First-principles data

Q: What does GGA-PBEsol give for Zr4GeC2As (P-6m2)?
A: The phonon-limited resistivity at 300 K is 26 μΩ cm.

Q: What does r²SCAN give for Ti5WIn2 (I4/mmm)?
A: The phonon-limited resistivity at 300 K is 91 μΩ cm.